First-principles data

CaSr4O5 (I4/m) by HSEsol -> computed minimum direct energy gap 4.84 eV, D_calc 4.89 g/cm^3, signed distance to the hull of all other phases (positive above) 19 meV per atom